Calculated properties

Q: What does GW (G₀W₀@PBE) give for zinc blende ZnO ((111) in-plane biaxial strain of +3%)?
A: The calculated energy band gap is 1.43 eV.
When unstrained ZnO (zinc blende, F-43m) is measured, the band gap is 3.27 eV.

Q: What does DFT (LDA) give for CdNiO2 in P3m1?
A: The total magnetic moment per atom is 0.49 μ_B/atom.

Task: estimate the DFT-PBEsol result for cubic ZrN.
Answer: bulk modulus B_0 270 GPa
In the lab, ZrN (Fm-3m) shows a bulk modulus of 249 GPa (cubic rocksalt).

Q: What does DFT-PBEsol give for fcc Al (P = 9 GPa)?
A: The N(E) within ~0.2 eV of E_F is 0.354 states/eV per atom and the average Fermi velocity is 14.81 10⁵ m/s.

Q: What does DFT-HSE06 give for Bi2O2S in I4/mmm (on the lattice of Bi2O2Se)?
A: The calculated direct band gap is 2.311 eV.

Task: estimate the PET-MAD-S 1.6 (machine-learned potential) result for Si4CSn3 in Pm (under uniaxial strain of +1% in the [010] direction).
Answer: total energy per atom referenced to zero strain 0.583 meV/atom and stress along the uniaxial loading direction (positive for tension) 0.847 GPa

Task: estimate the r2SCAN+rVV10 result for ordered Hf0.5Ti0.5N in C2/m.
Answer: N(E) within ~0.2 eV of E_F 0.313 states/eV per atom

Task: estimate the revTPSS result for FeMnSc2Si2 in P-4m2.
Answer: calculated energy band gap 0.00 eV

Q: What does revPBE give for CeS in Fm-3m (on the lattice of LaS) (remark: doubtful)?
A: The N(E) within ~0.2 eV of E_F is 3.621 states/eV per atom and the spin polarization near E_F is 75.52 %.

Task: estimate the SevenNet-l3i5 (machine-learned potential) result for hcp Pd.
Answer: elastic stiffness c44 39.32 GPa, Hill-averaged Poisson ratio 0.364, polycrystalline P-wave velocity 4.484 km s⁻¹, polycrystalline shear wave velocity 2.076 km s⁻¹ and Debye temperature from elastic constants 279.2 K
In the lab, Pd (fcc, Fm-3m) shows a Poisson's ratio of 0.39 (298 K, annealed), a longitudinal speed of sound of 4540 m/s, or 4.54 km/s (293 K) and a transverse speed of sound of 1900 m/s. In the lab, Pd (phase not stated) shows a Debye temperature of 275 K (calorimetric, from data near half the Debye temperature).

Task: estimate the PET-OMAD-S (machine-learned potential) result for PbHgO3 in R32 ((0001) in-plane biaxial strain of -1%).
Answer: total energy per atom referenced to zero strain 1.591 meV/atom and average in-plane stress (σ_xx + σ_yy)/2 (tensile > 0) -1.741 GPa

Task: estimate the rev-vdW-DF2 result for Ge2BiGaTe5 in P3m1 (-4.5% equibiaxial strain in (0001), other strain components zero).
Answer: total energy per atom referenced to zero strain 37.36 meV/atom and average in-plane stress (σ_xx + σ_yy)/2 (tensile > 0) -4.800 GPa

Task: estimate the DFT-PBEsol result for ordered K2Se0.25S0.75 in Pm-3m (remark: doubtful: it includes the strain energy of another functional's geometry).
Answer: E_form -1.08 eV per atom

Task: estimate the MACE-MPA-0+D3(BJ) (machine-learned potential) result for AlScO3 in R32 (remark: without LO-TO splitting).
Answer: highest phonon wavenumber at q = 0 (without LO–TO splitting) 673 cm-1

Task: estimate the PBEsol0 result for GeSn2N4 in Pm.
Answer: calculated direct band gap 2.236 eV

Task: estimate the optB88-vdW result for ZrO2 in C2/m (in the unit cell of TiO2) (remark: doubtful: a control may not isolate what it is meant to, or may not be quite as described).
Answer: electron effective mass m* 1.71 mₑ